First-principles data

crystal	symmetry	functional	result
lithium hexafluorostannate (Li2SnF6)	P4_2/mnm	r²SCAN	NN Sn–F separation 1.97 Å; NN Li–F separation 1.99 Å
AsBaS2	P2_1/c	r2SCAN+rVV10	NN As–S separation 2.24 Å; NN Ba–S separation 3.10 Å
C15 CaIr2	-	r²SCAN	Ir–Ir nearest-neighbor distance 2.66 Å; NN Ca–Ir separation 3.12 Å
AlCa2O6Sb	P2_1/c	r²SCAN	NN Al–O separation 1.92 Å; NN Sb–O separation 1.98 Å; NN Ca–O separation 2.34 Å
Ag2GeSeTe2	Cmc2_1	r2SCAN+rVV10	NN Ge–Se separation 2.44 Å; NN Ge–Te separation 2.55 Å; NN Ag–Se separation 2.64 Å
ThOSe	P4/nmm	r²SCAN	NN Th–O separation 2.42 Å; NN Th–Se separation 3.11 Å
Ba2F5O8Si2Y3	Pba2	r²SCAN	NN Si–O separation 1.62 Å; NN Y–F separation 2.21 Å; NN Y–O separation 2.22 Å; NN Ba–F separation 2.57 Å
F6Li2Nb	P-31m	r²SCAN	NN Nb–F separation 1.99 Å; NN Li–F separation 2.00 Å